formula & symmetry & theory & remark & effective mass of electrons [m_e] \\
\hline
Ba3PbO4 & Amm2 & r2SCAN+D3(BJ) & - & 0.99 \\
AsP5 & Cm & sX-LDA & doubtful & 0.25 \\
Cs3KNa2As2 & C2/m & DFT (r2SCAN) & - & 0.16 \\
Ca2ScBiO6 & P21/c & MS1 & - & 0.72 \\
In4AlP4Sb & Imm2 & r2SCAN+D4+SOC & - & 0.09 \\
LiCuIn4AsPS4 & Pmn21 & DFT (r2SCAN) & - & 0.10 \\
YScNb2O8 & I-4 & LAK & - & 4.09 \\
Pb3Sn2S3Se2 & I4mm & GAM & - & 0.56 \\